| Compound | Symmetry | Case | Functional | Remark | Hole mass (harmonic mean over directions) [m_e] |
|---|---|---|---|---|---|
| HfCa6O8 | Fm-3m | - | PBEsol | - | 1.264 |
| GeSi2O6 | C2 | +1% biaxial strain in the (001) plane | PBE | doubtful | 3.506 |